A neutral Hf-on-Ni antisite in HfNi2As2 (P-3m1) (30-atom cell, from the pure elements) was studied in AM05 (remark: doubtful: it includes the strain energy of another functional's geometry), where its energy of formation equals -0.12 eV.
Within BLYP, the (11-20) surface plane of hexagonal YPt2Ga (P63/mmc, no. 194) (10.8 Å film) is found to have a work function φ of 3.35 eV.
Within DFT (PBEsol), a Co substitutional in alpha-titanium (1 in 36) is found to have a DOS near EF (about ±0.4 eV) of 1.336 states/eV per atom.
The (100) surface of InAl2P2As (I-4m2) (4.0 Å film) was studied in HISS (remark: doubtful: it includes the strain energy of another functional's geometry), where its surface formation energy equals 0.71 J/m².
A neutral Pd vacancy in PdCuAl2 (P4/mmm) (32-atom cell, from the pure elements) was studied in optB88-vdW (remark: doubtful: it includes the strain energy of another functional's geometry), where its energy of formation equals 1.24 eV.
Within DFT (r2SCAN), the (001) surface plane of tetragonal UMn4P2 (P42/mnm, no. 136) (7.1 Å film) (remark: doubtful) is found to have a DOS near EF (about ±0.2 eV) of 0.966 states/eV per atom, a spin polarization P close to the Fermi level of -18.33 % and a highest spin magnetic moment among all atomic sites of 3.260 Bohr magnetons.
Within hybrid DFT (HSE06), the (010) surface plane of monoclinic Sc2Te3 (scandium sesquitelluride) (C2/m, no. 12) (18.2 Å film) is found to have an electron affinity of 4.27 eV.
Within HISS, the (001) surface of LaCoGe2 (Cmcm) (6.3 Å film) is found to have a DOS near EF (about ±0.2 eV) of 0.274 states/eV per atom.